Simulation summary

[PET-OMat-S (machine-learned potential)] ordered Al0.25In0.5Ga0.25As (P-42m, no. 111): mixing energy relative to Al3GaAs4 and In3GaAs4 in the P-43m structure = 9.272 meV per atom